First-principles data

According to r2SCAN+rVV10, the Al(111)/w-Al₀.₆₇Sc₀.₃₃N(0001)/Al(111) capacitor in short circuit (8 cation planes thick, ordered alloy with zigzag chains of the rarer cation, fcc Al strained to fit the film, abrupt single-domain model, with 1/3 N added for each outermost cation at its top interface, polarized away from the top interface, at the interface that the polarization points away from) (remark: not checked against measurements; an electrode reconstructed) has a N_contacts/A for N(film)–Al(electrode) of 25.3 per nm², a d_min(N_film–Al_electrode) of 1.90 angstrom, an average N(film)–Al(electrode) bond length of 1.91 angstrom, a N_contacts/A for Sc(film)–Al(electrode) of 14.5 per nm², a d_min(Sc_film–Al_electrode) of 3.18 angstrom and an average Sc(film)–Al(electrode) bond length of 3.23 angstrom.